DFT results

compound; space group; functional; result
M'-YTaO4; P2/c; PBEsol; average distance between Ta and its 4 nearest neighbours 1.930 angstrom
Sc2TaNbO8; C2, monoclinic; PBE; "average distance between Ta and its 4 nearest neighbours 1.919 angstrom; average distance between Nb and its 4 nearest neighbours 1.905 angstrom"